Computed values

1. vitreous WO₃, reaction W-O + HBr → W-Br + H-O of one molecule with one W-O bond, at one 1.7 Å bond picked for a low transition state, with the attacked W bonded to 5 O, and the leaving O to 1 W, with the molecule beside it, before it reacts: r2SCAN+rVV10 (remark: a learned potential made the glass; its cells are open ones, with large voids) leaving-group distance d(W–O_lg) at the attacked W 1.70 Å, W···Br separation of the attacked centre and the guest molecule's Br 3.19 Å, separation between the incoming molecule's Br and the transferred H 1.43 Å, distance between the leaving O and the transferred H 3.22 Å